DFT results

crystal, symmetry, method, remark, result
Dy2 Hg1 Sn1, Fm3̄m, DFT-r2SCAN, 4f moments left out, net spin moment 0.0 Bohr magnetons per atom
As1 Cl1 Se1, P2₁/c, HSE06+D3, -, calculated minimum direct band gap 2.20 eV; ρ_calc 4.22 g/cm³; signed distance to the hull of all other phases (positive above) 28 meV/atom
Ni1 Pt1 Zn2, Pmmm, DFT-r2SCAN, -, net spin moment 0.0 Bohr magnetons per atom
Cs2LaIO6, Fm-3m, DFT-HSE06, -, ΔH_f -1.6 eV per atom